Simulation summary

Crystal & System & Functional & Remark & O 1s XPS binding energy shift (initial-state approximation) referenced to the mean of all O sites in the defect-free film [eV] & Initial-state O 1s core-level shift (CLS) from the same atom's binding energy in the pristine structure [eV] \\
\hline
am-InGaZnO4 & O atom (bonded to 1 In and 3 Zn; 2.76 Å from the defect) at interstitial H (charge +1; as a hydroxyl; nearest metals Zn at 2.4 Å, Zn at 2.5 Å, Zn at 2.6 Å, In at 2.7 Å and Zn at 2.9 Å) & r²SCAN & not checked against measurements; a learned potential made the glass; includes a lasting rearrangement of the glass; without the cell's charged background, about 0.2 eV higher per unit of positive charge; with the core hole its sign may differ & -0.07 & -0.09 \\